DFT results

formula  space group  case  method  remark  result
ordered GeSe0.25S0.75  P-1  Cd dopant on a Ge site, an ordered alloy, on the 2i site with 3 S neighbours at a mean 2.44 Å, with the pure elements as reservoirs  hybrid DFT (HSE06)  not checked against measurements  formation energy with Fermi level in mid gap -0.38 eV; most stable charge with Fermi level in mid gap 0.00 e; formation energy with Fermi level at valence band top (charge 0) -0.38 eV; formation energy with Fermi level at valence band top (charge -2) 2.20 eV
zinc-blende ZnSe  F-43m  interstitial Ag, with the pure elements as reservoirs  rev-vdW-DF2 with HSE06 band edges  a lower state may be missing; not checked against measurements  formation energy with Fermi level in mid gap 1.58 eV; most stable charge with Fermi level in mid gap 1 e